[HSE06-D3//r2SCAN+rVV10] H2O2 adsorbate on a hydroxylated Y2O3(111) surface (bixbyite structure) with a bridging OH coverage of 3.1 per nm², coverage 0.52 per nm², reacted: split into O2H (on Y) and H (on O), 1 O-H bond opened (remark: not checked against measurements; other products may be lower): reactive chemisorption energy, gas-phase reference (negative = exothermic) = -2.13 eV
[harmonic transition-state theory on RPBE//rev-vdW-DF2] cleavage of adsorbed cyclo[CH(SiH3)CHCHCHCH] into adsorbed cyclopentadienyl and adsorbed SiH3 on the Si-terminated NiSi2(111) surface: log10(kf/s⁻¹) at 200 °C = -0.2, log10(kf/s⁻¹) at 300 °C = 2.2, log10(kf/s⁻¹) at 400 °C = 3.9, base-10 logarithm of the per-site reverse rate constant in s⁻¹ at 300 °C and unit coverages = -2.0, log10 of the reactive sticking coefficient at 300 °C = -14.8